Compound	Space group	Method	Remark	net spin moment [Bohr magnetons per atom]
ScPt2Zn	Fm-3m	r2SCAN	-	0.00
Li4BN2I	I41/amd	r2SCAN	-	0.00
Ni3Li2H4	I4/mmm	r2SCAN	-	0.00
KLi2MnF6	P-1	r²SCAN+U	the magnetic order is undecided	0.40